rhombohedral Y2SnS in R-3m / HSEsol / cell volume per atom: 24 Å^3/atom
KGaSi in P-6m2 / AK13 (remark: doubtful) / m_e*: 0.39 m₀
rhombohedral MoSTe in R3m, -1% (0001) biaxial strain / r²SCAN+D3(BJ) / cell length a: 3.317 Å / length of lattice vector c: 19.62 Å / mass per unit volume: 6.814 g/cc / average distance from each atom to its closest neighbor: 2.512 Å / shortest Mo nearest-neighbour distance: 2.415 Å / longest Mo–X distance (X = first-shell neighbor): 2.705 Å
BSe in Fmm2 / rev-vdW-DF2 (remark: without LO-TO splitting) / highest phonon wavenumber at q = 0 (without LO–TO splitting): 989 1/cm
tetragonal MgGa2Ge in P4/mmm / HSE06 / formation enthalpy: 0.0 eV per atom
CoZn3 in I4/mmm, on the lattice of CoPt3 / PBEsol / total magnetic moment per atom: 0.2 μB per atom
triclinic Al2In2N2PAs in P1 / HSE06 / calculated bandgap energy: 1.5 eV
tetragonal SnGeSi4 in I-4m2 / GAM / transverse acoustic velocity v_T in polycrystalline form: 3.917 km s⁻¹ / elastic Debye temperature θ_D: 452.6 K
tetragonal Mg2PtAg in P4/mmm / SCAN+rVV10 (remark: doubtful) / DOS within ~0.2 eV of E_F: 0.310 states/eV per atom
rhombohedral GeSiC2 in R3m, 20 GPa / r²SCAN+D3(BJ) / cell volume per atom: 11 Å^3/atom
monoclinic PdPtAgS3 in C2/m / optB88-vdW / calculated bandgap energy: 0.2 eV
PbNb2GaSb2 in P-4m2, on the lattice of GeNb2GaSb2 / PBEsol / DOS within ~0.2 eV of E_F: 0.356 states/eV per atom
CaYIrRh3 in R3m, +3.6% shear strain between [0001] and [1-100] / HSE06 / calculated bandgap energy: 0.0 eV
hexagonal LiHf4InC2 in P-6m2 / SevenNet-0 (machine-learned potential) / cell volume per atom: 18 Å^3/atom
Bi2O2BrI in P4mm / r²SCAN+D3(BJ) / cell volume per atom: 23 Å^3/atom
trigonal Sn2Ge5Si in P3m1, uniaxially strained by +3% along [0001], zero transverse strain / GFN1-xTB (tight binding) / strain-induced change in total energy: 8.485 meV atom⁻¹ / σ_uniaxial (tensile > 0): 3.329 GPa
monoclinic Be2Cd2ZnHgS6 in Cm, +2.25% [100]/[010] shear strain / DD-r²SCANH / calculated bandgap energy: 2.8 eV
cubic Mn6Zn2CN in Fm-3m / MACE-MPA-0 (machine-learned potential) / transverse acoustic velocity v_T in polycrystalline form: 3.272 km s⁻¹ / elastic Debye temperature θ_D: 478.8 K
trigonal Sc3HfAl2C2 in P3m1 / SevenNet-l3i5 (machine-learned potential) / elastic constant C44: 61.32 GPa / Poisson's ratio from the Hill-averaged bulk and shear moduli: 0.250 / polycrystalline longitudinal sound velocity: 5.939 km s⁻¹ / transverse acoustic velocity v_T in polycrystalline form: 3.428 km s⁻¹ / elastic Debye temperature θ_D: 437.3 K
BaRa2PbF8 in P4/mmm / HSE06 / mass per unit volume: 6.487 g/cc / average distance from each atom to its closest neighbor: 2.653 Å / cell length a: 6.229 Å / length of lattice vector c: 6.257 Å / mean bond length at the Ra site for 8-fold coordination: 2.743 Å / mean bond length at the Pb site for 8-fold coordination: 2.629 Å
orthorhombic CaIr2Ge2 in Fmmm / BLYP / cell volume per atom: 20 Å^3/atom
orthorhombic Cu2ZnSiSe2Te2 in Fmm2, uniaxially strained by +2% along [001], zero transverse strain / r2SCAN (remark: without LO-TO splitting) / highest phonon wavenumber at q = 0 (without LO–TO splitting): 365 1/cm
MgNb2O6 in C2/m / r²SCAN+D3(BJ) (remark: doubtful: it includes the strain energy of another functional's geometry) / total-energy difference E − E_Pbcn: 81.89 meV atom⁻¹
tetragonal K2NaOBr in P4/mmm / PBEsol / bulk modulus B_0: 25 GPa